Calculated properties

(110)-oriented cubic MnPtCuAl surface (F-43m), 10.6 Å thick film | PBEsol | mean NN distance 2.554 Å | geometric slab thickness excluding atomic radii 8.708 Å | separation of the closest pair of atoms 2.514 Å
orthorhombic ScZrZn2 (Cmcm) | LDA | average DOS within approximately ±0.2 eV of the Fermi level 0.896 states/eV per atom
wolframite-type ScNbO4 (P2/c), Ca(Sc) center, sublattice concentration 1/4 | SOGGA11 | net magnetic moment of the simulation cell (spin only) 0.983 μ_B | largest atomic spin magnetic moment 0.089 μ_B
inverse trirutile WV2O6, Ta(V) center, sublattice concentration 1/8 | LDA | average DOS within approximately ±0.4 eV of the Fermi level 0.551 states/eV per atom | spin polarization around the Fermi energy 46.10 % | net magnetic moment of the simulation cell (spin only) 15.29 μ_B | largest atomic spin magnetic moment 1.787 μ_B
BaIr2In5 (Immm) | r2SCAN+rVV10+SOC (remark: doubtful: it includes the strain energy of another functional's geometry) | heat of formation -0.41 eV per atom
γ-Ti3O5, Se(O) center (site 1 of 3), sublattice concentration 1/20 | r²SCAN | substitution energy E_sub 5.75 eV
orthorhombic ordered Rb0.5Na2.5As (Immm), v(Na)^{×} center (2-fold site), 32-atom host supercell, chemical potentials taken from the elemental phases | r²SCAN | formation energy E_f 1.62 eV
orthorhombic SrRuO3 (C222_1), v(Sr)^{×} center (10-fold site), 40-atom host supercell, chemical potentials taken from the elemental phases | r²SCAN | formation energy E_f 6.35 eV